Simulation summary

| crystal | symmetry | functional | remark | result | measured |
|---|---|---|---|---|---|
| Ag₂GeS₃ | P2₁/c | r2SCAN | - | ρ_calc 4.802 g/cm^3; average nearest-neighbor distance 2.318 Å; length of lattice vector a 6.684 Å; b 6.716 Å; c-axis length 13.42 Å; interaxial angle β in the conventional cell 118.0 ° | Ag2GeS3 (orthorhombic, Cmc21): density = 4.828 g/cm³ (calculated from lattice parameters, X-ray) |
| Zr4Ti3SnO16 | Pmm2 | HSE06 | - | ρ_calc 5.190 g/cm^3; average nearest-neighbor distance 2.018 Å; length of lattice vector a 3.138 Å; b 6.719 Å; c-axis length 13.40 Å; average distance between Ti and its 6 nearest neighbours 2.005 Å | - |
| Rb4Mg4Bi3As | I4mm | HSE06 | - | ρ_calc 4.587 g/cm^3; average nearest-neighbor distance 3.129 Å; length of lattice vector a 6.910 Å; c-axis length 17.30 Å; average distance between As and its 4 nearest neighbours 2.749 Å; average distance between Bi and its 4 nearest neighbours 2.995 Å | - |
| In3GaSe4Te4 | P1 | HSE06 | - | ρ_calc 5.566 g/cm^3; average nearest-neighbor distance 2.569 Å; length of lattice vector a 7.375 Å; b 7.844 Å; c-axis length 8.005 Å; average distance between Ga and its 4 nearest neighbours 2.560 Å | - |
| InGaAl₁₀Sb₂As₁₀ | Fmm2 | r2SCAN | - | ρ_calc 4.125 g/cm^3; average nearest-neighbor distance 2.489 Å; length of lattice vector a 8.191 Å; b 8.202 Å; c-axis length 34.68 Å; average distance between In and its 4 nearest neighbours 2.677 Å | - |
| SnGe₂ZnO₄ | Pm | rVV10 | - | ρ_calc 4.778 g/cm^3; average nearest-neighbor distance 1.959 Å; length of lattice vector a 4.552 Å; b 3.245 Å; c-axis length 9.416 Å; interaxial angle β in the conventional cell 100.6 ° | - |
| TaCrFe₂Ir₁₂ | Pmm2 | r2SCAN | not the ground state | ρ_calc 19.44 g/cm^3; average nearest-neighbor distance 2.678 Å; length of lattice vector a 3.838 Å; b 5.435 Å; c-axis length 10.85 Å; average distance between Cr and its 12 nearest neighbours 2.702 Å | - |
| ZrNbSe₃Te | Pm | r2SCAN+rVV10 | - | ρ_calc 6.114 g/cm^3; average nearest-neighbor distance 2.661 Å; length of lattice vector a 6.369 Å; b 3.669 Å; c-axis length 12.75 Å; interaxial angle β in the conventional cell 90.07 ° | - |
| BaSr₃Ca₄Bi₄S₂ | Amm2 | HSE06 | - | ρ_calc 4.997 g/cm^3; average nearest-neighbor distance 2.982 Å; length of lattice vector a 7.420 Å; b 7.421 Å; c-axis length 17.63 Å; average Sr nearest-neighbor distance 3.023 Å | - |
| Cu₂GeTe₃ (copper germanium telluride) | Cmc2₁ | r2SCAN | - | ρ_calc 6.015 g/cm^3; average nearest-neighbor distance 2.568 Å; length of lattice vector a 12.64 Å; b 7.288 Å; c-axis length 6.982 Å; average distance between Te and its 4 nearest neighbours 2.593 Å | Cu2GeTe3 (phase not stated): density = 5.92 g/cm³ |
| TaMo₂W₆ | Imm2 | r2SCAN | - | ρ_calc 16.92 g/cm^3; average nearest-neighbor distance 2.733 Å; length of lattice vector a 3.177 Å; b 9.548 Å; c-axis length 9.549 Å; average distance between W and its 8 nearest neighbours 2.753 Å | - |
| Ca2Ir3Rh | R-3m | r2SCAN | - | ρ_calc 11.80 g/cm^3; average nearest-neighbor distance 2.805 Å; length of lattice vector a 5.292 Å; c-axis length 13.22 Å; average distance between Ca and its 16 nearest neighbours 3.158 Å | - |
| Ag₃Hg₂In₃Te₂Se₆ | P1 | r2SCAN | - | ρ_calc 6.260 g/cm^3; average nearest-neighbor distance 2.652 Å; length of lattice vector a 6.226 Å; b 6.273 Å; c-axis length 12.21 Å; average distance between Te and its 4 nearest neighbours 2.790 Å | - |
| La₄BiSbAsTe | P1̄ | r2SCAN | - | ρ_calc 6.663 g/cm^3; average nearest-neighbor distance 3.184 Å; length of lattice vector a 9.129 Å; b 9.148 Å; c-axis length 9.160 Å; average distance between As and its 6 nearest neighbours 3.138 Å | - |
| SrIrO₃ | P6₃mc | r2SCAN | - | ρ_calc 7.768 g/cm^3; average nearest-neighbor distance 2.131 Å; length of lattice vector a 5.588 Å; c-axis length 5.183 Å; average distance between Sr and its 9 nearest neighbours 2.766 Å | - |
| Cs₄BeAsP | R3m | HSE06 | - | ρ_calc 3.625 g/cm^3; average nearest-neighbor distance 2.948 Å; length of lattice vector a 6.167 Å; c-axis length 26.97 Å; average P nearest-neighbor distance 1.983 Å; average As nearest-neighbor distance 2.088 Å | - |
| CrRu₃Pt₂ | Pm | r2SCAN | - | ρ_calc 15.01 g/cm^3; average nearest-neighbor distance 2.648 Å; length of lattice vector a 4.696 Å; b 4.304 Å; c-axis length 4.707 Å; interaxial angle β in the conventional cell 119.9 ° | - |
| Cs₂SnBrClI₂ | C2/m | HSE06 | - | ρ_calc 3.911 g/cm^3; average nearest-neighbor distance 3.225 Å; average distance between Cl and its 2 nearest neighbours 2.810 Å; average distance between Br and its 2 nearest neighbours 2.935 Å | - |
| Ni3AlZn2Ga | C2/m | r2SCAN | - | ρ_calc 7.363 g/cm^3; average nearest-neighbor distance 2.447 Å; length of lattice vector a 5.650 Å; b 7.993 Å; c-axis length 4.913 Å; interaxial angle β in the conventional cell 124.9 ° | - |
| Co2NiIr2Al5 | Cm | r2SCAN | - | ρ_calc 9.254 g/cm^3; average nearest-neighbor distance 2.502 Å; length of lattice vector a 12.41 Å; b 4.128 Å; c-axis length 5.071 Å; interaxial angle β in the conventional cell 106.1 ° | - |
| Hf₈Co₄CuRh₃ | I4/mmm | r2SCAN | - | ρ_calc 12.85 g/cm^3; average nearest-neighbor distance 2.759 Å; length of lattice vector a 6.429 Å; c-axis length 12.73 Å; average distance between Rh and its 14 nearest neighbours 2.973 Å; average distance between Cu and its 14 nearest neighbours 2.967 Å | - |
| Al₂Ga₂Se₃S₂ | Cm | r2SCAN | - | ρ_calc 4.540 g/cm^3; average nearest-neighbor distance 2.499 Å; length of lattice vector a 12.72 Å; b 3.662 Å; c-axis length 9.157 Å; interaxial angle β in the conventional cell 122.0 ° | - |
| Na₂AgTl₃S₆ | C2/m | PBEsol | - | ρ_calc 6.273 g/cm^3; average nearest-neighbor distance 2.666 Å; length of lattice vector a 6.785 Å; b 11.54 Å; c-axis length 6.850 Å; interaxial angle β in the conventional cell 108.8 ° | - |
| MnFe5CoGe | Pm | r2SCAN | - | ρ_calc 8.087 g/cm^3; average nearest-neighbor distance 2.447 Å; length of lattice vector a 7.051 Å; b 4.059 Å; c-axis length 7.089 Å; interaxial angle β in the conventional cell 109.5 ° | - |
| TaNb₂Si₂Ge₄ | P1 | r2SCAN | - | ρ_calc 8.454 g/cm^3; average nearest-neighbor distance 2.619 Å; length of lattice vector a 4.909 Å; b 4.916 Å; c-axis length 6.701 Å; average distance between Ge and its 10 nearest neighbours 2.762 Å | - |
| Cu₂NiAu₃Ag₃In₆ | R3 | r2SCAN | - | ρ_calc 10.20 g/cm^3; average nearest-neighbor distance 2.696 Å; length of lattice vector a 7.784 Å; c-axis length 16.65 Å; average distance between Ni and its 11 nearest neighbours 2.816 Å; average distance between Cu and its 11 nearest neighbours 2.836 Å | - |
| BaZrO₃ (barium zirconate) | Imma | PBEsol | - | ρ_calc 6.293 g/cm^3; length of lattice vector a 5.908 Å; b 8.345 Å; c-axis length 5.921 Å | BaZrO3 (cubic perovskite, Pm-3m): density = 6.23 g/cm³ (theoretical density) |
| Cd₈La₂LiZn | Pmm2 | r2SCAN | - | ρ_calc 7.463 g/cm^3; average nearest-neighbor distance 2.824 Å; length of lattice vector a 4.466 Å; b 8.090 Å; c-axis length 7.694 Å; average distance between Zn and its 9 nearest neighbours 2.869 Å | - |
| Hf6Ni2CO | C2/m | r2SCAN | - | ρ_calc 12.85 g/cm^3; average nearest-neighbor distance 2.339 Å; length of lattice vector a 10.98 Å; b 3.292 Å; c-axis length 8.699 Å; interaxial angle β in the conventional cell 90.49 ° | - |
| CsKNa₁₀As₄ | C2/m | PBEsol | - | ρ_calc 2.306 g/cm^3; average nearest-neighbor distance 3.014 Å; length of lattice vector a 12.42 Å; b 8.931 Å; c-axis length 9.933 Å; interaxial angle β in the conventional cell 113.5 ° | - |
| Ru₄Ag₂Cu₅Ni | Cm | PBEsol | - | ρ_calc 10.56 g/cm^3; average nearest-neighbor distance 2.510 Å; length of lattice vector a 5.035 Å; b 8.810 Å; c-axis length 7.179 Å; interaxial angle β in the conventional cell 100.2 ° | - |
| Zr₂FePtAs₂ | I4̄2d | HSE06 | - | ρ_calc 9.122 g/cm^3; average nearest-neighbor distance 2.542 Å; length of lattice vector a 6.000 Å; c-axis length 11.80 Å; average distance between As and its 10 nearest neighbours 2.825 Å | - |